Relaxed structures from a DFT study of interstitial O near the interface of Hf0.5Zr0.5O2/SiO2 on Si(001)

They can include metastable forms and reference structures, such as a clean host or a free molecule. Learned potentials proposed many of the starting structures, and made any amorphous part.

A periodic cell (H4Hf17O131Si122Zr16), relaxed in r2SCAN:
290
Lattice="10.8885 0 0 0 10.8885 0 1.0861 -0.355 38.0228" pbc="T T T"
O 2.865 2.752 0.138
O 8.333 8.132 0.191
Si 4.043 3.879 0.281
Si 9.473 9.293 0.255
Si 1.605 1.752 0.419
Si 2.022 7.075 0.383
Si 4.124 9.41 0.405
Si 7.218 6.99 0.497
Si 7.527 1.821 0.568
Si 9.203 3.602 0.594
Si 0.261 8.18 1.535
Si 2.851 0.075 1.605
Si 5.693 2.812 1.645
Si 8.507 0.047 1.711
Si 3.051 5.489 1.72
Si 5.654 8.224 1.736
Si 8.335 5.409 1.79
Si 0.121 2.794 1.85
Si 4.295 1.405 2.966
Si 9.809 6.822 2.989
Si 1.554 9.559 2.991
Si 7.056 9.6 3.04
Si 1.583 4.185 3.066
Si 4.368 6.833 3.123
Si 9.807 1.322 3.189
Si 6.951 4.131 3.151
Si 5.655 0.058 4.375
Si 8.374 2.735 4.433
Si 2.955 2.767 4.367
Si 0.241 5.522 4.434
Si 2.938 8.219 4.378
Si 8.43 8.196 4.359
Si 0.285 -0.021 4.485
Si 5.675 5.499 4.525
Si 1.635 1.402 5.78
Si 7.007 1.394 5.775
Si 4.281 4.113 5.789
Si 9.76 4.122 5.766
Si 1.596 6.877 5.776
Si 7.087 6.867 5.796
Si 9.763 9.529 5.784
Si 4.312 9.574 5.754
Si 8.393 0.03 7.103
Si 0.244 2.761 7.121
Si 5.667 2.766 7.128
Si 2.943 5.504 7.122
Si 5.692 8.223 7.126
Si 2.981 0.051 7.152
Si 8.423 5.483 7.155
Si 0.235 8.194 7.155
Si 4.344 1.417 8.512
Si 9.749 1.393 8.466
Si 1.596 4.147 8.478
Si 7.032 4.116 8.491
Si 4.327 6.841 8.481
Si 9.775 6.842 8.527
Si 1.6 9.563 8.493
Si 7.059 9.58 8.492
Si 11.09 0.016 9.825
Si 5.728 0.065 9.849
Si 8.385 2.742 9.843
Si 2.985 2.819 9.831
Si 2.985 8.213 9.846
Si 5.682 5.482 9.853
Si 11.137 5.478 9.867
Si 8.402 8.215 9.869
Si 1.593 1.417 11.075
Si 9.733 4.119 11.18
Si 1.619 6.852 11.206
Si 7.024 6.855 11.212
Si 4.387 9.581 11.177
Si 7.062 1.39 11.272
Si 4.35 4.141 11.264
Si 9.741 9.574 11.263
Si 3.001 0.118 12.396
Si 11.101 2.699 12.441
Si 8.393 5.5 12.549
Si 5.713 2.759 12.64
Si 2.998 5.551 12.598
Si 5.718 8.24 12.608
Si 11.15 8.208 12.568
Si 8.364 0.003 12.692
Si 1.576 4.075 13.728
Si 1.703 9.639 13.745
Si 4.319 1.342 13.921
Si 9.814 1.368 13.932
Si 9.776 6.851 13.921
Si 7.073 4.15 13.984
Si 4.288 6.982 14.009
Si 7.04 9.522 14.153
Si 2.667 2.532 15.073
Si 10.975 5.223 15.074
Si 0.582 0.215 15.156
Si 8.76 3.01 15.203
Si 5.913 5.814 15.203
Si 3.31 8.817 15.234
Si 5.132 10.438 15.242
Si 8.288 7.884 15.453
O 1.603 1.409 15.605
O 9.876 4.131 15.686
O 7.107 6.795 15.738
H 0.871 5.868 16.15
O 3.121 3.296 16.427
O 8.199 2.247 16.538
H 5.407 -0.007 16.639
O 5.122 5.393 16.554
O 11.214 10.288 16.56
O 2.516 8.712 16.703
O 8.955 8.134 16.944
Si 1.315 9.44 17.549
O 6.515 3.649 17.898
Si 7.887 2.797 18.032
Si 2.653 3.477 17.964
O 1.113 4.044 18.034
Si 5.365 4.784 18.015
O 10.1 5.979 18.003
Si 9.826 7.564 18.201
O 11.25 8.34 18.264
O 9.268 3.543 18.502
O 3.859 4.416 18.538
Si 10.56 4.55 18.635
O 2.74 2.051 18.71
O 2.01 10.387 18.668
O 7.475 1.61 19.027
O 6.106 5.868 19.005
Si 2.097 0.851 19.569
O 9.013 7.762 19.625
O 0.577 1.318 19.933
O 6.651 10.155 19.987
O 10.823 4.767 20.213
Si 7.54 0.612 20.285
O 9.133 0.282 20.453
Si 6.555 5.409 20.503
O 5.396 4.225 20.62
O 2.926 0.621 20.935
O 7.944 4.732 20.941
Si 10.396 1.045 21.09
Si 9.232 8.029 21.218
Hf 6.017 8.871 21.321
O 6.389 6.734 21.423
O 10.464 8.95 21.501
O 7.099 1.229 21.703
Zr 9.792 4.5 21.817
O 3.51 5.69 21.824
O 10.029 2.426 21.936
O 5.383 3.672 21.972
O 4.185 8.233 21.966
O 7.893 8.635 22.027
O 9.382 6.65 22.119
O 1.62 7.588 22.193
O 2.749 3.156 22.319
O 11.026 0.273 22.377
Si 3.911 4.252 22.442
Si 3.103 7.127 22.447
O 5.399 10.299 22.614
Hf 3.103 1.022 22.867
Zr 0.712 9.166 23.12
O 11.315 4.816 23.202
Zr 7.58 6.63 23.326
O 2.576 9.935 23.314
Hf 6.561 0.875 23.585
O 4.842 1.924 23.673
O 1.561 1.764 23.863
O 8.852 4.858 23.924
O 6.459 5.039 23.912
Hf 10.408 1.503 24.006
O 8.396 1.957 24.062
O 3.812 4.512 24.077
O 3.371 7.164 24.125
O 5.895 7.612 24.087
Zr 4.447 9.187 24.175
Hf 1.787 3.791 24.299
O 11.472 7.805 24.703
Zr 10.402 6.017 24.79
O 8.686 7.426 24.836
O 10.596 10.583 24.797
O 6.241 10.159 24.927
O 3.684 0.306 25.127
Zr 7.523 3.613 25.091
Hf 5.051 5.946 25.09
O 10.939 3.056 25.337
O 6.558 1.69 25.598
O 1.355 5.458 25.559
Zr 4.516 2.23 25.813
O 2.654 2.973 26.037
O 5.598 4.032 26.031
Hf 2.138 7.292 26.086
O 3.704 8.741 26.092
O 6.667 6.292 26.423
O 3.748 6.026 26.604
O 8.596 9.721 26.595
O 9.744 5.976 26.67
Hf 10.507 10.402 26.849
Zr 6.802 10.63 26.822
O 1.419 0.744 26.939
Hf 8.279 7.569 26.855
O 1.251 9.087 26.932
O 7.992 3.742 26.993
Zr 3.005 10.452 26.968
O 9.896 1.43 27.136
Hf 0.893 2.684 27.258
O 4.694 0.868 27.415
O 6.479 8.795 27.642
Zr 6.47 4.904 27.984
O 1.863 6.848 28.126
O 9.943 7.905 28.109
O 7.258 1.114 28.263
O 10.36 3.9 28.288
O 2.194 3.754 28.436
Hf 8.851 2.482 28.477
O 4.865 3.629 28.52
Zr 3.328 5.45 28.591
O 8.004 6.163 28.636
Hf 9.932 5.842 28.838
O 5.19 6.38 28.955
O 2.753 9.674 28.958
O 10.584 10.308 28.951
Zr 11.693 8.492 29.069
Zr 5.577 1.849 29.292
O 0.885 1.84 29.44
O 7.266 3.446 29.492
Hf 5.748 8.315 29.479
O 5.38 10.454 29.744
O 3.694 1.473 29.977
O 11.042 6.914 30.218
Hf 2.323 2.934 30.311
O 9.229 1.858 30.37
O 2.892 5.071 30.488
O 7.359 8.196 30.468
Hf 3.57 10.333 30.608
Zr 10.857 0.464 30.683
O 9.517 4.663 30.82
O 4.387 8.449 30.987
O 0.9 9.344 30.992
O 5.808 2.496 31.343
Zr 7.89 3.236 31.507
O 1.944 0.849 31.703
O 1.012 3.664 31.743
Si 10.545 4.495 32.045
Si 7.687 8.402 32.036
O 3.46 3.335 32.187
O 7.05 4.948 32.167
Hf 11.143 7.847 32.239
O 9.15 7.847 32.303
O 9.853 0.093 32.403
O 2.372 7.195 32.358
O 7.436 9.95 32.408
Si 4.806 2.578 32.624
Zr 2.486 5.159 32.584
O 7.768 1.697 32.744
O 11.195 5.8 32.728
O 3.19 9.822 32.789
O 6.48 7.596 32.864
Si 8.375 0.237 33.037
O 4.257 1.093 33.012
Hf 4.039 7.942 33.049
Si 2.738 0.462 33.093
O 4.713 5.94 33.071
O 9.729 3.588 33.157
Si 6.36 5.944 33.202
O 5.428 3.314 33.941
O 11.191 8.715 34.019
O 1.917 0.771 34.415
O 2.409 5.213 34.546
O 7.183 5.836 34.606
O 8.222 0.058 34.658
Si 9.965 3.438 34.816
O 3.393 7.635 34.913
O 11.492 2.879 35.149
O 8.771 2.51 35.348
O 9.251 7.474 35.332
O 3.47 2.555 35.418
O 9.63 4.914 35.372
Si 1.944 1.959 35.531
Si 5.098 2.81 35.472
Si 10.744 8.153 35.455
O 6.179 1.582 35.636
Si 8.483 6.066 35.566
Si 2.427 6.479 35.554
Si 7.79 1.248 35.664
O 11.808 7 35.851
O 5.434 3.838 36.695
O 10.8 9.258 36.677
O 1.863 1.283 37.002
O 2.873 5.914 37.011
O 7.871 6.01 37.07
O 8.154 0.795 37.161
H 5.856 9.623 37.214
H 10.779 3.669 37.289
O 4.128 7.916 37.956

A periodic cell (H4Hf17O131Si122Zr16, charge -1, net moment 1 μB), relaxed in r2SCAN:
290
Lattice="10.8885 0 0 0 10.8885 0 1.0861 -0.355 38.0228" pbc="T T T"
O 2.835 2.75 0.189
O 8.293 8.141 0.226
Si 9.454 9.279 0.243
Si 4.024 3.866 0.284
Si 1.577 1.743 0.422
Si 1.994 7.055 0.364
Si 4.087 9.409 0.423
Si 7.19 6.98 0.486
Si 7.5 1.81 0.562
Si 9.169 3.596 0.605
Si 0.226 8.155 1.537
Si 2.81 0.068 1.628
Si 8.476 0.033 1.712
Si 5.662 2.792 1.657
Si 3.016 5.477 1.724
Si 5.617 8.206 1.741
Si 8.291 5.398 1.804
Si 0.081 2.777 1.861
Si 4.252 1.398 2.983
Si 9.764 6.814 2.999
Si 1.503 9.545 3
Si 7.015 9.591 3.042
Si 1.54 4.177 3.071
Si 4.318 6.825 3.131
Si 9.757 1.314 3.202
Si 6.903 4.122 3.163
Si 5.607 0.043 4.39
Si 2.903 2.757 4.386
Si 0.188 5.507 4.447
Si 2.884 8.208 4.395
Si 8.377 8.185 4.375
Si 0.229 -0.036 4.501
Si 8.319 2.725 4.454
Si 5.616 5.486 4.541
Si 1.574 1.393 5.796
Si 6.945 1.385 5.795
Si 4.218 4.104 5.812
Si 9.701 4.115 5.785
Si 1.535 6.867 5.792
Si 7.025 6.858 5.811
Si 9.701 9.52 5.805
Si 4.253 9.565 5.77
Si 8.325 0.019 7.13
Si 11.065 2.749 7.146
Si 2.916 0.039 7.175
Si 5.596 2.752 7.158
Si 2.871 5.49 7.152
Si 8.356 5.472 7.179
Si 5.625 8.212 7.151
Si 11.057 8.18 7.18
Si 4.264 1.407 8.545
Si 9.674 1.387 8.493
Si 1.514 4.139 8.511
Si 6.96 4.106 8.516
Si 4.254 6.832 8.503
Si 1.528 9.556 8.515
Si 6.983 9.574 8.519
Si 9.7 6.835 8.556
Si 11.009 0.007 9.857
Si 5.65 0.056 9.893
Si 8.304 2.73 9.884
Si 2.893 2.806 9.871
Si 5.604 5.47 9.884
Si 11.043 5.463 9.914
Si 2.905 8.201 9.875
Si 8.322 8.208 9.903
Si 1.488 1.413 11.119
Si 9.625 4.112 11.238
Si 1.53 6.848 11.233
Si 6.941 6.847 11.242
Si 4.304 9.562 11.208
Si 6.98 1.386 11.322
Si 4.265 4.13 11.29
Si 9.651 9.576 11.297
Si 2.91 0.107 12.43
Si 10.976 2.675 12.518
Si 2.906 5.537 12.623
Si 8.267 5.486 12.63
Si 11.049 8.2 12.605
Si 5.627 2.764 12.693
Si 5.637 8.22 12.655
Si 8.279 -0.005 12.759
Si 1.48 4.068 13.744
Si 1.599 9.638 13.763
Si 4.235 1.324 13.944
Si 9.674 1.377 14.042
Si 9.677 6.846 13.961
Si 4.188 6.967 14.032
Si 6.924 4.164 14.08
Si 6.951 9.499 14.203
Si 2.591 2.536 15.091
Si 10.899 5.227 15.111
Si 0.49 0.21 15.228
Si 3.223 8.807 15.246
Si 5.049 10.437 15.284
Si 8.593 3.03 15.388
Si 5.734 5.818 15.389
Si 8.194 7.853 15.531
O 1.522 1.408 15.604
O 9.779 4.143 15.638
O 6.998 6.778 15.77
H 0.824 5.875 16.159
O 3.063 3.33 16.402
O 11.168 10.242 16.596
H 5.32 -0.005 16.677
O 7.916 2.409 16.665
O 4.886 5.61 16.738
O 2.442 8.646 16.689
O 8.867 8.093 17
Si 1.251 9.35 17.582
O 6.145 3.612 17.709
O 9.987 5.879 17.908
Si 2.535 3.395 17.951
O 1.024 3.975 17.969
Si 5.128 4.78 18.145
Si 9.768 7.448 18.227
O 11.201 8.211 18.219
Si 7.636 3.046 18.333
O 9.352 3.315 18.314
O 2.658 1.897 18.528
Si 10.454 4.438 18.576
O 3.639 4.329 18.651
O 1.962 10.258 18.698
O 7.269 1.579 18.982
O 5.72 5.713 19.301
Si 2.092 0.77 19.531
O 7.55 4.076 19.674
O 9.042 7.638 19.676
O 0.606 1.276 19.922
O 6.702 10.064 19.965
O 10.691 4.765 20.134
Si 7.503 0.593 20.213
O 9.121 0.327 20.324
Si 6.604 5.063 20.621
O 2.999 0.586 20.843
Si 10.37 1.033 21.034
O 6.516 6.679 21.328
Si 9.329 7.997 21.254
Hf 6.115 8.732 21.28
O 5.433 4.155 21.426
O 10.53 8.988 21.401
O 7.131 1.186 21.669
O 3.349 5.716 21.71
Zr 9.819 4.475 21.833
O 7.851 4.846 21.831
O 10.051 2.418 21.883
O 4.241 8.206 21.941
O 7.985 8.587 22.047
O 1.644 7.663 22.137
O 2.999 3.128 22.171
Si 4.06 4.343 22.202
O 9.597 6.672 22.211
O 10.976 0.263 22.337
Si 3.105 7.143 22.394
O 5.492 10.231 22.582
Hf 3.24 1.039 22.761
O 11.395 4.781 23.131
Zr 0.765 9.215 23.067
Zr 7.628 6.473 23.189
O 2.638 9.971 23.249
Hf 6.658 0.804 23.543
O 4.984 1.911 23.591
O 1.661 1.811 23.677
Hf 10.498 1.535 23.943
O 3.965 4.551 23.886
O 8.483 1.889 24.044
O 6.536 4.946 24.006
O 5.926 7.525 24.008
O 8.997 4.759 24.068
O 3.384 7.163 24.075
Zr 4.52 9.139 24.096
Hf 1.943 3.821 24.161
Zr 10.475 6.041 24.713
O 11.538 7.859 24.666
O 8.723 7.362 24.796
O 10.731 10.637 24.781
O 6.286 10.103 24.92
O 3.746 0.323 25.087
Zr 7.617 3.563 25.086
Hf 5.108 5.919 25.052
O 11.086 3.04 25.267
O 1.444 5.472 25.451
O 6.641 1.639 25.574
Zr 4.602 2.208 25.728
O 2.757 3.006 25.919
Hf 2.189 7.308 26.023
O 3.757 8.739 26.039
O 5.645 3.993 26.089
O 6.701 6.306 26.438
O 8.689 9.722 26.535
O 3.793 6.023 26.568
O 9.871 6.014 26.641
Hf 8.355 7.545 26.768
Hf 10.589 10.428 26.805
Zr 6.905 10.634 26.775
O 1.516 0.778 26.94
O 1.32 9.113 26.909
Zr 3.094 10.463 26.91
O 8.057 3.737 27.007
O 9.977 1.459 27.1
Hf 0.977 2.717 27.152
O 4.748 0.905 27.395
O 6.554 8.824 27.632
Zr 6.532 4.909 27.968
O 1.886 6.84 28.08
O 10.004 7.93 28.093
O 7.329 1.117 28.25
O 10.451 3.906 28.255
O 2.287 3.741 28.37
Hf 8.935 2.491 28.455
Zr 3.388 5.469 28.541
O 4.921 3.681 28.612
O 8.093 6.136 28.611
Hf 10.023 5.862 28.771
O 5.229 6.417 28.94
O 2.836 9.66 28.924
O 10.659 10.334 28.927
Zr 0.865 8.506 29.023
Zr 5.636 1.855 29.258
Hf 5.805 8.34 29.442
O 0.936 1.861 29.462
O 7.333 3.428 29.49
O 5.426 10.466 29.741
O 3.749 1.477 29.974
O 11.093 6.935 30.206
Hf 2.389 2.954 30.256
O 9.281 1.846 30.369
O 2.873 5.109 30.447
O 7.408 8.2 30.453
Hf 3.608 10.338 30.577
Zr 10.918 0.475 30.658
O 9.582 4.633 30.82
O 4.45 8.464 30.992
O 0.979 9.352 30.968
O 5.885 2.463 31.35
Zr 7.955 3.223 31.474
O 2.005 0.842 31.705
O 1.089 3.653 31.751
Si 10.616 4.482 32.034
Si 7.74 8.408 32.013
O 3.549 3.373 32.13
O 7.108 4.936 32.164
Hf 11.193 7.849 32.183
O 9.201 7.855 32.295
O 9.92 0.084 32.404
O 2.421 7.213 32.351
O 7.491 9.955 32.403
Zr 2.543 5.171 32.531
Si 4.864 2.591 32.603
O 11.253 5.802 32.704
O 7.847 1.708 32.768
O 3.264 9.836 32.812
O 6.541 7.597 32.855
Si 8.442 0.237 33.023
O 4.763 5.947 33.045
Hf 4.094 7.955 33.016
Si 2.791 0.469 33.089
O 4.291 1.137 33.059
O 9.806 3.589 33.171
Si 6.409 5.946 33.172
O 5.453 3.336 33.944
O 11.23 8.699 34.006
O 1.952 0.773 34.413
O 2.45 5.205 34.52
O 7.211 5.832 34.6
O 8.274 0.052 34.656
Si 10.008 3.439 34.813
O 3.449 7.627 34.911
O 11.527 2.884 35.189
O 9.284 7.463 35.349
O 8.821 2.508 35.37
O 9.659 4.906 35.395
Si 10.784 8.136 35.429
Si 1.972 1.952 35.525
O 3.5 2.545 35.458
Si 5.125 2.808 35.455
Si 2.47 6.472 35.514
Si 7.827 1.248 35.637
O 6.216 1.589 35.627
Si 8.508 6.057 35.551
O 11.855 7 35.856
O 5.441 3.813 36.716
O 10.806 9.232 36.68
O 1.866 1.268 37.005
O 2.895 5.897 36.994
O 7.876 6.002 37.061
O 8.152 0.791 37.155
H 5.82 9.633 37.239
H 10.761 3.677 37.314
O 4.085 7.923 37.987

A periodic cell (H4Hf17O131Si122Zr16, charge -1, net moment 1 μB), relaxed in r2SCAN:
290
Lattice="10.8885 0 0 0 10.8885 0 1.0861 -0.355 38.0228" pbc="T T T"
O 2.851 2.733 0.163
O 8.312 8.12 0.21
Si 4.031 3.859 0.289
Si 9.459 9.273 0.256
Si 1.589 1.734 0.422
Si 2.003 7.049 0.377
Si 4.103 9.392 0.421
Si 7.199 6.972 0.495
Si 7.507 1.801 0.569
Si 9.18 3.58 0.605
Si 0.238 8.149 1.538
Si 2.824 0.054 1.616
Si 8.482 0.022 1.713
Si 5.672 2.784 1.655
Si 3.025 5.465 1.724
Si 5.63 8.196 1.744
Si 8.305 5.385 1.797
Si 0.097 2.765 1.858
Si 4.268 1.379 2.976
Si 9.781 6.796 2.995
Si 1.525 9.53 2.997
Si 7.031 9.575 3.045
Si 1.557 4.159 3.072
Si 4.338 6.806 3.13
Si 9.778 1.295 3.196
Si 6.923 4.105 3.16
Si 5.623 0.026 4.383
Si 2.923 2.737 4.376
Si 8.341 2.705 4.442
Si 0.207 5.489 4.44
Si 2.905 8.189 4.387
Si 8.398 8.165 4.367
Si 5.639 5.467 4.535
Si 0.251 10.834 4.493
Si 1.6 1.37 5.788
Si 6.972 1.361 5.783
Si 4.243 4.079 5.802
Si 9.726 4.09 5.775
Si 1.56 6.844 5.783
Si 7.052 6.835 5.805
Si 4.278 9.541 5.763
Si 9.728 9.495 5.796
Si 8.352 -0.007 7.114
Si 0.204 2.724 7.131
Si 5.626 2.727 7.141
Si 2.899 5.467 7.135
Si 5.652 8.188 7.137
Si 2.942 0.014 7.161
Si 8.383 5.446 7.165
Si 11.084 8.155 7.165
Si 4.302 1.376 8.527
Si 9.706 1.356 8.476
Si 1.548 4.111 8.493
Si 6.989 4.078 8.5
Si 4.284 6.803 8.49
Si 9.733 6.803 8.541
Si 1.56 9.524 8.501
Si 7.017 9.543 8.505
Si 11.043 -0.027 9.831
Si 2.937 2.778 9.84
Si 5.682 0.019 9.871
Si 8.337 2.7 9.854
Si 5.635 5.441 9.863
Si 11.083 5.434 9.89
Si 2.939 8.17 9.856
Si 8.355 8.172 9.88
Si 1.542 1.375 11.08
Si 9.668 4.075 11.205
Si 1.571 6.813 11.22
Si 6.975 6.811 11.224
Si 4.342 9.525 11.197
Si 7.017 1.351 11.291
Si 4.3 4.099 11.272
Si 9.693 9.531 11.271
Si 2.948 0.069 12.397
Si 11.039 2.644 12.449
Si 2.948 5.508 12.61
Si 8.316 5.453 12.58
Si 5.669 8.176 12.637
Si 11.095 8.165 12.582
Si 8.316 -0.049 12.707
Si 5.661 2.723 12.653
Si 1.517 4.029 13.717
Si 1.65 9.6 13.752
Si 4.269 1.291 13.914
Si 9.717 6.804 13.932
Si 9.76 1.315 13.951
Si 6.98 4.119 14.03
Si 4.238 6.915 14.049
Si 6.995 9.467 14.17
Si 2.625 2.496 15.053
Si 10.916 5.169 15.073
Si 0.542 0.173 15.18
Si 8.677 2.959 15.2
Si 3.267 8.769 15.225
Si 5.084 10.394 15.242
Si 5.817 5.759 15.331
Si 8.236 7.823 15.481
O 1.558 1.38 15.598
O 9.807 4.077 15.647
O 7.045 6.748 15.76
H 0.814 5.806 16.149
O 3.104 3.295 16.375
O 8.074 2.207 16.512
H 5.349 -0.048 16.639
O 11.196 10.236 16.577
O 5.054 5.435 16.724
O 2.488 8.65 16.689
O 8.911 8.06 16.96
Si 1.279 9.345 17.554
Si 2.615 3.353 17.924
O 6.532 3.705 17.91
Si 7.857 2.779 18.029
O 1.104 3.972 17.991
O 10.042 5.881 17.99
Si 5.293 4.729 18.165
Si 9.791 7.467 18.213
O 11.231 8.209 18.21
O 9.342 3.368 18.378
O 2.668 1.858 18.514
O 3.829 4.168 18.623
Si 10.543 4.452 18.615
O 1.954 10.239 18.715
O 7.399 1.588 19
O 5.771 5.711 19.334
Si 2.074 0.758 19.524
O 9.029 7.742 19.636
O 0.585 1.287 19.904
O 6.663 10.112 19.97
O 8.004 4.764 20.121
O 10.812 4.659 20.181
Si 7.529 0.584 20.254
O 9.131 0.286 20.375
Si 6.528 5.22 20.754
O 2.965 0.602 20.855
Si 10.375 1.052 21.044
Si 9.244 8.026 21.232
Hf 6.056 8.814 21.316
O 5.35 4.196 21.377
O 6.457 6.723 21.468
O 10.454 8.975 21.507
O 7.116 1.224 21.669
O 3.305 5.767 21.717
Zr 9.694 4.505 21.766
O 9.996 2.429 21.875
O 4.202 8.244 21.961
O 7.922 8.645 22.041
O 7.655 4.642 22.089
O 9.412 6.631 22.107
O 2.942 3.165 22.169
Si 3.997 4.381 22.201
O 1.598 7.696 22.177
O 11.003 0.299 22.341
Si 3.063 7.187 22.421
O 5.446 10.288 22.595
Hf 3.193 1.069 22.767
O 11.287 4.781 23.129
Zr 0.724 9.252 23.115
Zr 7.588 6.531 23.31
O 2.611 10.003 23.277
Hf 6.622 0.861 23.561
O 4.937 1.951 23.593
O 1.625 1.846 23.697
Hf 10.457 1.581 23.94
O 3.912 4.596 23.881
O 8.442 1.94 24.058
Hf 1.88 3.86 24.143
O 8.919 4.845 24.137
O 6.462 5 24.055
O 3.351 7.207 24.1
O 5.89 7.585 24.08
Zr 4.475 9.197 24.141
O 11.491 7.886 24.699
O 10.679 -0.207 24.785
Zr 10.448 6.05 24.754
O 8.714 7.434 24.819
O 6.267 10.156 24.92
O 3.728 0.341 25.108
Zr 7.559 3.604 25.116
Hf 5.038 5.965 25.085
O 11.036 3.08 25.271
O 1.421 5.502 25.445
O 6.592 1.683 25.581
Zr 4.548 2.245 25.741
O 2.708 3.046 25.909
O 5.587 4.026 26.116
Hf 2.144 7.346 26.055
O 3.718 8.773 26.072
O 6.674 6.334 26.45
O 3.741 6.063 26.597
O 8.654 9.764 26.558
O 9.843 6.047 26.669
Zr 6.868 -0.219 26.793
Hf 8.32 7.586 26.809
Hf 10.553 10.473 26.819
O 1.485 0.816 26.938
O 1.28 9.15 26.927
Zr 3.056 10.499 26.948
O 8.016 3.771 27.024
O 9.947 1.499 27.111
Hf 0.943 2.755 27.161
O 4.708 0.949 27.409
O 6.526 8.852 27.637
Zr 6.497 4.946 27.996
O 1.837 6.869 28.095
O 9.954 7.962 28.123
O 7.298 1.156 28.253
O 10.42 3.941 28.263
O 2.261 3.768 28.373
Hf 8.907 2.526 28.476
O 4.887 3.722 28.644
Zr 3.35 5.499 28.572
O 8.056 6.175 28.628
Hf 9.987 5.889 28.806
O 2.796 9.696 28.945
O 10.624 10.368 28.933
O 5.195 6.451 28.95
Zr 11.709 8.539 29.045
Zr 5.607 1.894 29.276
O 0.905 1.891 29.462
O 7.307 3.464 29.503
Hf 5.779 8.371 29.459
O 5.402 10.494 29.739
O 3.722 1.504 29.979
O 11.065 6.96 30.22
Hf 2.358 2.978 30.266
O 9.253 1.876 30.378
O 2.829 5.133 30.458
O 7.383 8.22 30.463
Hf 3.59 10.367 30.596
Zr 10.891 0.503 30.673
O 9.561 4.662 30.823
O 4.425 8.493 30.997
O 0.932 9.378 30.981
O 5.859 2.487 31.354
Zr 7.928 3.249 31.497
O 1.976 0.864 31.705
O 1.06 3.669 31.761
Si 10.589 4.502 32.044
Si 7.713 8.428 32.026
O 3.525 3.396 32.131
O 7.079 4.964 32.164
Hf 11.167 7.871 32.209
O 9.175 7.873 32.303
O 9.892 0.112 32.407
O 2.397 7.23 32.357
O 7.465 9.977 32.401
Si 4.837 2.61 32.61
Zr 2.517 5.188 32.556
O 11.228 5.821 32.714
O 7.815 1.725 32.769
O 3.229 9.853 32.809
O 6.512 7.62 32.864
Si 8.413 0.257 33.031
O 4.263 1.147 33.038
Hf 4.065 7.972 33.036
Si 2.759 0.487 33.093
O 4.738 5.967 33.052
O 9.771 3.606 33.169
Si 6.384 5.967 33.185
O 5.434 3.346 33.946
O 11.207 8.72 34.018
O 1.926 0.787 34.414
O 2.43 5.22 34.529
O 7.194 5.848 34.602
O 8.251 0.064 34.657
Si 9.986 3.45 34.819
O 3.422 7.641 34.916
O 11.51 2.896 35.176
O 9.265 7.476 35.343
O 8.799 2.517 35.364
O 3.482 2.559 35.441
O 9.641 4.92 35.39
Si 10.762 8.152 35.445
Si 1.955 1.965 35.533
Si 5.109 2.818 35.464
Si 2.449 6.483 35.535
Si 7.808 1.256 35.65
O 6.197 1.594 35.622
Si 8.491 6.07 35.561
O 11.831 7.006 35.851
O 5.436 3.823 36.714
O 10.799 9.243 36.688
O 1.862 1.275 37.003
O 2.879 5.901 36.999
O 7.864 6.006 37.064
O 8.145 0.792 37.156
H 5.838 9.608 37.234
H 10.762 3.653 37.306
O 4.105 7.902 37.976
